Calculations on Ga<sub>2</sub>ZnMn<sub>5</sub> (space group I4/mmm) with r2SCAN meta-GGA (remark: doubtful) yield a polycrystalline shear modulus in the Voigt-Reuss-Hill approximation of 56.51 GPa, an isotropic Young's modulus in the Voigt–Reuss–Hill (VRH) scheme of 139.4 GPa, a c<sub>11</sub> of 143.5 GPa, a c<sub>12</sub> of 54.69 GPa, a c<sub>13</sub> of 69.07 GPa and a c<sub>33</sub> of 114.0 GPa.

Calculations on W<sub>4</sub>TaTi (space group Cmmm) with EAM (force field) yield a polycrystalline shear modulus in the Voigt-Reuss-Hill approximation of 118.3 GPa, an isotropic Young's modulus in the Voigt–Reuss–Hill (VRH) scheme of 305.1 GPa, a polycrystalline Poisson's ratio ν (Hill average) of 0.289, an isotropic aggregate V<sub>P</sub> of 4.947 km s⁻¹, a v<sub>t</sub> (polycrystal) of 2.694 km s⁻¹ and an elastic Debye temperature θ<sub>D</sub> of 352.4 K.

Calculations on Au<sub>3</sub>RuLa<sub>4</sub> (space group Pmm2) with PET-OMAD-S (machine-learned potential) (remark: doubtful: it relaxed to a cell whose proportions differ from the given one's by over 8%) yield a polycrystalline shear modulus in the Voigt-Reuss-Hill approximation of 14.06 GPa, an isotropic Young's modulus in the Voigt–Reuss–Hill (VRH) scheme of 39.47 GPa, a Γ-point frequency of the computational cell's topmost phonon branch of 138.3 cm⁻¹, a polycrystalline Poisson's ratio ν (Hill average) of 0.404, an isotropic aggregate V<sub>P</sub> of 2.936 km s⁻¹ and a v<sub>t</sub> (polycrystal) of 1.179 km s⁻¹.

With SevenNet-l3i5 (machine-learned potential), we obtain for Pt<sub>2</sub>LaMg<sub>2</sub> (space group I4/mmm) a polycrystalline shear modulus in the Voigt-Reuss-Hill approximation of 16.85 GPa, an isotropic Young's modulus in the Voigt–Reuss–Hill (VRH) scheme of 47.30 GPa, a c<sub>11</sub> of 93.27 GPa, a c<sub>12</sub> of 75.14 GPa, a c<sub>13</sub> of 64.95 GPa and a c<sub>33</sub> of 148.7 GPa.